DFT results

## Ta$_{8}$C$_{5}$ (R$\bar{3}$m, No. 166)
BLYP results
density of states within about 0.4 eV of the Fermi level: 0.443 states/eV per atom

## W$_{2}$Ti$_{2}$C$_{3}$Si (P$\bar{3}$m1, No. 164), Nb$_\text{W}$ center (6-fold site), with 25% niobium
PBE results
density of states within about 0.4 eV of the Fermi level: 0.374 states/eV per atom

## hexagonal palladium silicide, Al$_\text{Si}$ center (site 2 of 2), with 11.1% aluminum
PBEsol results
density of states within about 0.4 eV of the Fermi level: 0.243 states/eV per atom

## IrPd$_{2}$Ni$_{5}$Si$_{8}$ (Pm, No. 6), Li$_\text{Ni}$ center (site 2 of 5), with 20% lithium
r²SCAN results
density of states within about 0.4 eV of the Fermi level: 0.300 states/eV per atom

## (11$\bar{2}$0)-oriented NiAs-type chromium antimonide surface, 8.0 Å thick film
PBE results
density of states within about 0.4 eV of the Fermi level: 0.618 states/eV per atom
spin polarisation near the Fermi level: 42.51 %
largest spin moment on one atom: 3.311 μB

## ZrTi3Si4 (Pmmm)
PBE results
density of states within about 0.4 eV of the Fermi level: 0.595 states/eV per atom

## NbMoN2 (P-6m2), neutral N vacancy, 36-atom cell
PBE results
remark: doubtful
density of states within about 0.4 eV of the Fermi level: 0.462 states/eV per atom

## WC (Immm), under -1.5% of biaxial strain in the (110) plane
PBE results
density of states within about 0.4 eV of the Fermi level: 0.492 states/eV per atom

## Ti$_{2}$NbAl$_{9}$ (C2/m, No. 12)
vdW-DF-cx results
density of states within about 0.4 eV of the Fermi level: 0.350 states/eV per atom

## KNi$_{2}$In$_{9}$ (P6/mmm, No. 191), neutral V$_\text{In}$ center (next to 8 In and 2 Ni), 24-atom simulation cell
PBEsol results
density of states within about 0.4 eV of the Fermi level: 0.353 states/eV per atom

## PtTe2 (P-3m1), neutral H interstitial, 27-atom cell
PBE results
density of states within about 0.4 eV of the Fermi level: 0.383 states/eV per atom

## iridium
LAK results
remark: doubtful: the average over energy may be far from the value at the Fermi level itself, and can even change the other way
density of states within about 0.4 eV of the Fermi level: 0.789 states/eV per atom

## MnP-type palladium monogermanide (Pnma, No. 62)
PBEsol results
density of states within about 0.4 eV of the Fermi level: 0.282 states/eV per atom

## AgCuAl$_{2}$ (P$\bar{6}$m2, No. 187)
r²SCAN results
density of states within about 0.4 eV of the Fermi level: 0.233 states/eV per atom

## In3PSb2 (P3m1), Pb substituting for In (next to 4 Sb), 1 in 12
PBEsol results
density of states within about 0.4 eV of the Fermi level: 0.137 states/eV per atom

## ordered Cd$_{0.5}$Zn$_{0.5}$O (Pmmm, No. 47)
PBEsol results
remark: doubtful
density of states within about 0.4 eV of the Fermi level: 0.032 states/eV per atom

## ZrOsP (P$\bar{6}$2m, No. 189), Ta$_\text{Zr}$ center, with 16.7% tantalum
LAK results
density of states within about 0.4 eV of the Fermi level: 0.385 states/eV per atom

## ZrTi$_{2}$N$_{3}$ (I4/mmm, No. 139), W$_\text{Ti}$ center, 1 out of 10
LDA results
density of states within about 0.4 eV of the Fermi level: 0.407 states/eV per atom

## PtNi$_{3}$Al$_{4}$ (R3, No. 146)
PBE results
remark: doubtful
density of states within about 0.4 eV of the Fermi level: 0.278 states/eV per atom

## Mg2Ni3P (R-3m)
PBEsol results
density of states within about 0.4 eV of the Fermi level: 0.486 states/eV per atom

## hafnium indium carbide MAX phase (P6$_{3}$/mmc, No. 194), Hg$_\text{In}$ center, 1 out of 8
r2SCAN+rVV10 results
density of states within about 0.4 eV of the Fermi level: 0.272 states/eV per atom

## ordered Zr$_{0.75}$Ti$_{0.25}$C (Pm$\bar{3}$m, No. 221), neutral V$_\text{Ti}$ center, 32-atom simulation cell
rSCAN results
density of states within about 0.4 eV of the Fermi level: 0.283 states/eV per atom

## RhO2 (P42/mnm), N substituting for O, 1 in 16
r²SCAN results
density of states within about 0.4 eV of the Fermi level: 0.526 states/eV per atom

## Ti2HfCN2 (Immm)
WC results
density of states within about 0.4 eV of the Fermi level: 0.335 states/eV per atom

## Pd2AuInSn (P3m1), Cd substituting for Pd (next to 3 Au, 2 In, 3 Pd and 3 Sn), 1 in 12
LDA results
density of states within about 0.4 eV of the Fermi level: 0.381 states/eV per atom

## FeB-type TiSi (Pnma), Al substituting for Si, 1 in 16
PBE results
density of states within about 0.4 eV of the Fermi level: 0.441 states/eV per atom

## ordered NiGe$_{0.5}$Si$_{0.5}$ (P2$_{1}$/m, No. 11), Co$_\text{Ni}$ center (site 1 of 2), with 25% cobalt
PBE results
density of states within about 0.4 eV of the Fermi level: 0.310 states/eV per atom

## beta1-NiZn (P4/mmm)
LDA results
density of states within about 0.4 eV of the Fermi level: 0.342 states/eV per atom

## Fe2P (P-62m), Ni substituting for Fe (15-fold site), 16.7% Ni
PBEsol results
density of states within about 0.4 eV of the Fermi level: 0.815 states/eV per atom
spin polarisation near the Fermi level: -42.83 %
net spin moment of the cell: 6.855 μB
largest spin moment on one atom: 2.049 μB

## Ta5NbSb2 (P-4m2)
WC results
density of states within about 0.4 eV of the Fermi level: 0.486 states/eV per atom

## SrNi$_{2}$As$_{2}$ (I4/mmm, No. 139)
PBE results
density of states within about 0.4 eV of the Fermi level: 0.659 states/eV per atom

## InWO$_{3}$ (Pm$\bar{3}$m, No. 221)
PBEsol results
remark: doubtful
density of states within about 0.4 eV of the Fermi level: 0.248 states/eV per atom